DFT results

## orthorhombic IrNiSi₂ [Pmn2₁]
PET-OMat-S (machine-learned potential) results
E_form: -0.60 eV atom⁻¹

## monoclinic InGa₂Al₂As₂P₃ [Cm]
PBE+D3 results
remark: doubtful: it includes the strain energy of another functional's geometry
E_form: -0.43 eV atom⁻¹

## trigonal ordered Hf₀.₇₅Zr₀.₂₅Se₂ [P3̄m1]
DFT (LDA) results
E_form: -1.38 eV atom⁻¹

## monoclinic K₄AgAuBi₂ [C2/m]
DFT (PBE) results
E_form: -0.39 eV atom⁻¹

## monoclinic WMoS₂Te₂ [Cm]
DFT (PBEsol) results
remark: doubtful: it includes the strain energy of another functional's geometry
E_form: -0.47 eV atom⁻¹

## rhombohedral scandium aluminate [R3c]
DFT (LDA) results
remark: doubtful: it includes the strain energy of another functional's geometry
E_form: -3.71 eV atom⁻¹

## Pb4SnSe5 [I4/mmm]
DFT (PBEsol) results
E_form: -0.52 eV atom⁻¹

## monoclinic K₂Zn₂O₃ [P2₁/c]
PBE+D3(BJ) results
E_form: -1.43 eV atom⁻¹

## tetragonal Al₄Sb₂AsBi [I4̄2m]
PW91 results
remark: doubtful: it includes the strain energy of another functional's geometry
E_form: -0.21 eV atom⁻¹

## tetragonal LaIrGe₃ [I4mm]
DFT (PBE) results
E_form: -0.72 eV atom⁻¹

## tetragonal Mg₂ZnO₃ [I4/mmm]
DFT (LDA) results
remark: doubtful: it includes the strain energy of another functional's geometry
E_form: -2.42 eV atom⁻¹

## Sn2S3Se [C2/m], sheet, 1 layer
TPSS results
remark: doubtful: it includes the strain energy of another functional's geometry
E_form: -0.42 eV atom⁻¹